DFT results

MgZn3Se4 (P-43m), C on Zn's site, an ordered alloy | r2SCAN meta-GGA (remark: the spin is unsure) | on-site magnetic moment of C in the +1 charge state, integrated over the PAW sphere: 0.40 μB | on-site magnetic moment of C in the -1 charge state, integrated over the PAW sphere: 0.44 μB | on-site magnetic moment of C in the -2 charge state, integrated over the PAW sphere: 0.63 μB | on-site magnetic moment of C in the -3 charge state, integrated over the PAW sphere: 0.31 μB